crystal & space group & functional & formation energy per atom [eV per atom] \\
\hline
Sc3Y2Ga2N7 & R3m, rhombohedral & MACE-MPA-0 (machine-learned potential) & -1.28 \\
VPd2Au & P4/mmm, tetragonal & r²SCAN & -0.21 \\